First-principles data

| formula | symmetry | theory | result |
|---|---|---|---|
| Zr2PdGa | P4/mmm | DFT (r2SCAN) | ε$_1$ at 633 nm -8.7; imaginary relative permittivity (2nk) at 633 nm 13 |
| Mg1 Rb2 S4 Si1 | Fddd | r2SCAN+rVV10 shifted to the HSE06 gap | n(0) 1.90; optical dielectric constant 3.60; index of refraction at 589 nm 1.95; optical anisotropy Δn in the long-wavelength limit 0.054; optical birefringence at 589 nm 0.059; reciprocal dispersive power 25 |
| Ca8 In1 Ir2 | C2 | DFT (r2SCAN) | volume per atom 31.5 A^3/atom |
| F6 Na1 Tc1 | R$\bar{3}$ | DFT (r2SCAN) | E$_f$ -2.55 eV per atom |